DFT results

According to DFT-r2SCAN, a slab model of the (001) surface of IrRh$_{2}$ (around 11 Å in thickness) has a WF of 5.4 eV. At the DFT-r2SCAN level, a (110)-oriented Heusler HfPd$_{2}$Sn surface in Fm$\bar{3}$m, No. 225 (6.9 Å slab) shows a nearest-neighbor distance averaged over all atoms of 2.773 angstrom, a slab thickness between the outermost nuclei of 4.873 angstrom and a shortest interatomic contact of 2.713 angstrom. According to HISS, Cd substituting for Mo (CdMo) in orthorhombic molybdenum diphosphide (MoP$_{2}$) in Cmc2$_{1}$, No. 36 (site fraction 1/12) has an electronic density of states near the Fermi level (within about 0.4 eV) of 0.132 states/eV per atom. According to DFT (LDA), H substituting for N (HN) (site 2 of 3) in hexagonal TiNb$_{2}$N$_{3}$ in P$\bar{6}$m2, No. 187 (H doping level: 16.7%) has an electronic density of states near the Fermi level (within about 0.4 eV) of 0.403 states/eV per atom. At the DFT-r2SCAN level, a (110)-oriented cubic ZrTiMoPd surface in F$\bar{4}$3m, No. 216 (4.5 Å slab) shows an electronic density of states near the Fermi level (within about 0.2 eV) of 0.712 states/eV per atom. At the DFT-r2SCAN level, the neutral Ge vacancy (VGe) (site 4 of 12) in rhombohedral Ge$_{6}$C in R3m, No. 160 (supercell size: 42 atoms) shows an electronic density of states near the Fermi level (within about 0.4 eV) of 0.187 states/eV per atom. According to DFT-PBEsol, Sn substituting for P (next to 4 Ga) in Ga4Al2N3P3 in P2 (1 in 6) has a substitution energy of 2.5 eV. According to DFT-HSE06, a (100)-oriented tetragonal Rb$_{2}$N$_{3}$I surface in P4/mbm, No. 127 (12.4 Å slab) has a specific surface energy of 0.1 J/m2. At the HISS+SOC level, a (110)-oriented orthorhombic Nb$_{2}$RhAu$_{2}$ surface in Immm, No. 71 (9.3 Å slab) (remark: doubtful: it includes the strain energy of another functional's geometry) shows a specific surface energy of 1.9 J/m2. According to DFT (LDA), a neutral P vacancy (site 3 of 8) in Ga5Al3P8 in Pm (32-atom cell) (remark: doubtful) has a total magnetic moment per cell of 0.000 μB and a max. atomic spin moment m$_{s}$ of 0.000 μB. According to DFT-HSE06, a (110)-oriented tetragonal Zr$_{2}$TaFe surface in P4mm, No. 99 (4.4 Å slab) has a WF of 4.1 eV. At the rVV10 level, monoclinic ordered SnS$_{0.5}$Se$_{1.5}$ in Cm, No. 8 (remark: doubtful) shows an average electron effective mass of 0.28 mₑ. At the DFT-HSE06 level, Mn substituting for Al (site 2 of 3) in Ga4Al3N7 in Cm (11.1% Mn) shows a unit-cell edge length a of 13.60 angstrom, a cell length b of 3.162 angstrom, a cell length c of 7.697 angstrom, an average distance from the dopant site to its 4 nearest neighbors of 1.970 angstrom and a volume change per atom of 0.630 %. At the DFT (LDA) level, monoclinic CaTlBr$_{3}$ in P2$_{1}$/m, No. 11 shows an average electron effective mass of 0.58 mₑ. According to DFT-PBEsol, Hf2Nb2C3 in C2/m has a volume of 13 A^3/atom. According to DFT-PBEsol, Pt substituting for Be (PtBe) in beta-beryllium oxide (Pt doping level: 3.12%) has a unit-cell edge length a of 4.670 angstrom, a cell length c of 2.703 angstrom, an average distance from the dopant site to its 4 nearest neighbors of 2.060 angstrom and a volume change per atom of 3.283 %. According to DFT-r2SCAN, the (11-20) surface of BeZnS2 in Cm (5.4 Å film) has a VBM depth below vacuum of 6.5 eV. According to DFT-PBEsol, Ru5Pt4 in I4/mmm has a bulk modulus B of 317 GPa. At the PET-MAD-S 1.6+D3(BJ) (machine-learned potential) level, monoclinic BiSb$_{5}$SeTe$_{8}$ in Cm, No. 8 (remark: without LO-TO splitting) shows a highest-frequency Γ mode without LO–TO splitting of 181 cm⁻¹. At the DFT-HSE06 level, Pb substituting for Sn (site 1 of 4) in SiSn in P3m1 (1 in 16) shows a calculated maximum gap around the Fermi energy of 0.652 eV and a calculated highest occupied to lowest unoccupied eigenvalue gap of 0.652 eV. According to LAK, orthorhombic YbPdPt$_{4}$ in Cmmm, No. 65 (remark: doubtful: it includes the strain energy of another functional's geometry) has a formation energy referenced to the P6/mmm phases of YbPt$_{5}$ and YbPd$_{5}$ of 9.432 meV/atom. According to SG4, a neutral Ca vacancy (13-fold site) in SrCa3Zn2 in P4mm (24-atom cell, from the pure elements) has an energy of formation of 1.6 eV. According to PET-OMat-S (machine-learned potential), monoclinic CeNiAl$_{3}$Si in Cm, No. 8 has an E$_{f}$ of -0.5 eV atom⁻¹. According to DFT-PBEsol, the (001) surface of TaPt in Pmma (19.9 Å film) has an electronic density of states near the Fermi level (within about 0.2 eV) of 0.846 states/eV per atom. At the DFT-HSE06 level, Pb substituting for Si (PbSi) in tetragonal Mg$_{2}$LaSi$_{2}$ in P4/mmm, No. 123 (site fraction 1/16) shows an electronic density of states near the Fermi level (within about 0.4 eV) of 0.276 states/eV per atom. At the DFT-r2SCAN level, a (001)-oriented orthorhombic Sc$_{3}$SeS$_{2}$ surface in Immm, No. 71 (16.7 Å slab) shows a WF of 2.9 eV. According to DFT-HSE06, a (11$\bar{2}$0)-oriented trigonal Ga$_{3}$AlPSb$_{3}$ surface in P3m1, No. 156 (10.5 Å slab) has an electron affinity of 3.8 eV. According to r2SCAN+rVV10, the neutral W vacancy (VW) (next to 3 Se and 3 Te) in triclinic W$_{3}$MoSe$_{5}$Te$_{3}$ in P1, No. 1 (supercell size: 24 atoms) has an average outward breathing displacement of the defect's nearest neighbours of 0.019 angstrom and a largest host-atom relaxation distance of 0.570 angstrom. According to HSE12s, hexagonal Pb$_{5}$GeSe$_{6}$ in P$\bar{6}$2m, No. 189 has a calculated band gap of 0.3 eV. At the MS-B86bl level, a slab model of the (110) surface of NiAl$_{5}$ (around 8 angstroms thick, outermost aluminum swapped out for titanium) shows a total magnetic moment per atom of 0.3 μB/atom. According to DFT (LDA), Ag substituting for Ni (AgNi) in tetragonal RuPt$_{2}$NiAl$_{4}$ in I4/mmm, No. 139 (site fraction 1/4) (remark: doubtful: it includes the strain energy of another functional's geometry) has a substitution energy of 1.1 eV. At the SCAN+rVV10 level, Pd9Sn2Pb in P-3m1 shows an E$_{f}$ of -0.4 eV atom⁻¹.